DFT (r2SCAN) gives Pr3ScCo8Sb8 (P4/mmm) a density of 8.03 g/cm³, an energy above competing phases of 217 meV/atom and a states at Fermi level of 0.37 per eV per atom.